Task: estimate the rev-vdW-DF2 result for the transition state for diffusion of F into the Si-terminated tetragonal MoSi2(112) surface (the most weakly bound atom of an adsorbed layer of 4.8 F atoms/nm² (4 per cell), with the others left on the surface, between its most stable site up to 2.15 Å deep and that 2.15 to 4.3 Å deep).
Answer: distance d_F–F to the nearest neighbouring F of the overlayer 4.51 Å